formula, symmetry, case, theory, result
tetragonal InIr₂Ta, "I4/mmm, No. 139", -, HISS, DOS within ~0.2 eV of EF 0.072 states/eV per atom
ScZn2, P6/mmm, -1% biaxial strain in the (0001) plane, r2SCAN, calculated bandgap 0.0 eV
trigonal Mo₃NbTa₂C₃, "P3m1, No. 156", -, r2SCAN, room-temperature resistivity 15 uOhm cm
HfMoC, P31m, -, HSE12, DOS within ~0.2 eV of EF 0.345 states/eV per atom